Ge1 O4 Si1 [#113]; LDA; calculated maximum bandgap in the neighbourhood of the Fermi energy: 2.760 eV; calculated occupied-unoccupied gap: 2.760 eV
Br2 Cs2 I4 Sn1 [#44]; PBE (remark: doubtful); hole conductivity effective mass (directional harmonic mean): 0.936 m0